clean Cu(111) surface, reaction Hf(MeCp)2Me(OMe) → C14H19HfO* + H* (by C-H scission; Hf(MeCp)2Me(OMe) = methoxo(methyl)bis(methylcyclopentadienyl)hafnium), 1.48 nm² cell, gas at 10 Pa by transition-state theory on rev-vdW-DF2//r2SCAN+rVV10 (remark: this method missed its lab check on sticking probabilities) -> Arrhenius activation energy at 250 °C, relative to the adsorbed state 1.20 eV, log10 k_fwd (k_fwd in s⁻¹, adsorbed reactant) at 250 °C -0.7, log10(k_−1/s⁻¹) for the reverse step at 250 °C 4.1, log10 of the reaction probability per surface collision at 250 °C -10.9
fragmentation of CdS into cadmium and sulfur atoms in the vapor phase by r2SCAN-D4//ωB97X-D3(BJ) (remark: not checked against measurements) -> bond dissociation energy at 0 K 1.17 eV
isolated slab with 2 metal-atom layers built from bulk P21/c HfO₂ in the (1̄11) orientation, in-plane lattice relaxed, with areas as cut, bare by LDA on r2SCAN+rVV10 geometries (remark: not checked against measurements) -> E_surf (mean of both faces) 1.25 J m⁻², ΔE vs. bulk monoclinic (P21/c) 850.5 meV per cation, absolute vacuum-level difference between the two surfaces 0.00 eV
the reaction NbI5* + SiH3* → NbI4* + SiH3I* on Si-terminated NbSi2(10-12) by harmonic transition-state theory on rev-vdW-DF2 (remark: this method missed its lab check on barriers; only an estimate, as no saddle converged) -> 200 °C forward rate constant per site at unit coverages, log10(k/s⁻¹) 4.0, 300 °C forward rate constant per site at unit coverages, log10(k/s⁻¹) 5.5, 400 °C forward rate constant per site at unit coverages, log10(k/s⁻¹) 6.6
amorphous oxide with a metal composition of In:Ga:Zn = 2:1:2, O atom (bonded to 2 In and 2 Zn; 3.04 Å from the defect) at an O vacancy (charge +2; the missing O was bonded to 2 In and 1 Zn; nearest metals In at 2.3 Å, In at 2.4 Å, Zn at 2.8 Å, In at 2.8 Å and In at 3.1 Å) by r²SCAN (remark: not checked against measurements; a learned potential made the glass; without the cell's charged background, about 0.2 eV higher per unit of positive charge; with the core hole its sign may differ) -> initial-state chemical shift of the O 1s binding energy from its mean in the defect-free film 0.10 eV, initial-state O 1s core-level binding energy shift relative to the same atom in the defect-free structure -0.05 eV
amorphous In-Zn mixed oxide with a molar In-to-Zn ratio of 1:3, Zn atom (neighbours O at 1.97, 1.97, 2.00 and 2.04 Å; nearest metal Zn at 2.87 Å; 3.69 Å from the defect) at an O vacancy (charge +2; the missing O was bonded to 3 In and 1 Zn; nearest metals In at 2.0 Å, In at 2.2 Å, In at 2.6 Å, Zn at 2.8 Å and Zn at 2.9 Å) by r2SCAN ΔSCF (remark: not checked against measurements; a learned potential made the glass; includes a lasting rearrangement of the glass; without the cell's charged background, about 0.2 eV higher per unit of positive charge) -> zinc 2p core-level binding energy minus its mean value in the film without defects 0.11 eV
the reaction CH2C(O)O* + O* → CHC(O)O* + OH* on Rh(211) by harmonic transition-state theory on optB88-vdW//rev-vdW-DF2 (remark: the same calculation in rev-vdW-DF2 missed its lab check on barriers) -> 200 °C forward rate constant per site at unit coverages, log10(k/s⁻¹) -1.9, 300 °C forward rate constant per site at unit coverages, log10(k/s⁻¹) 0.6, 400 °C forward rate constant per site at unit coverages, log10(k/s⁻¹) 2.4, log10 of the reverse rate constant in s⁻¹ at 300 °C, per site at unit coverages 0.4
AlN, As replacing Al (AsAl), in the growth that favours it most, with chemical potentials relative to the elements of 0 eV for As and -2.23 eV for Al by r2SCAN with HSE06 band edges (remark: an unsure finite-size correction; not checked against measurements) -> energy of formation for net charge -3 with the electron chemical potential at the VBM 19.35 eV, energy of formation for net charge -4 with the electron chemical potential at the VBM 25.00 eV
bimolecular gas-phase addition step SiH₄ + MoOF₄ → MoH(SiH₃O)F₄ by transition-state theory with Eckart tunneling on ωB97M-V//ωB97X-D3(BJ) (remark: not checked against measurements; may be far slower at low pressure) -> log₁₀ reaction probability per collision (100 °C, high-pressure limit) -23.4, log₁₀ reaction probability per collision (200 °C, high-pressure limit) -19.2, log₁₀ reaction probability per collision (300 °C, high-pressure limit) -16.4, log₁₀ reaction probability per collision (400 °C, high-pressure limit) -14.5
indium–gold neutral-atom pair in isolation, lowest electronic state found, relative to the separate atoms by scalar-relativistic CCSD(T) (remark: not checked against measurements) -> pair interaction energy at an interatomic distance of 1.5 Å 36.15 eV, pair interaction energy at an interatomic distance of 1.6 Å 22.22 eV, pair interaction energy at an interatomic distance of 1.8 Å 7.113 eV, pair interaction energy at an interatomic distance of 2 Å 0.677 eV, pair interaction energy at an interatomic distance of 2.2 Å -1.945 eV, pair interaction energy at an interatomic distance of 2.4 Å -2.880 eV
amorphous oxide with a metal composition of In:Ga:Zn = 1:1:2, Ga atom (bonded to 4 O at 1.82 to 1.90 Å), defect-free, quenched sample 4 by r²SCAN (remark: such values missed their lab check; a learned potential made the glass) -> ⁷¹Ga quadrupolar coupling constant C_Q 20.7 MHz, asymmetry ηQ of the quadrupole coupling tensor 0.52
rocksalt-structured GaN with 8.33% of its cation sites taken by Zn and 8.33% by Zr, stress-free, one quasi-random Ga40Zn4Zr4N48 cell by HSE06 on r2SCAN+rVV10 geometries (remark: not checked against measurements) -> VBM position with the wurtzite VBM as zero, anion-aligned 0.05 eV, lowest unoccupied level relative to that of the wurtzite phase, aligned at the anions -0.75 eV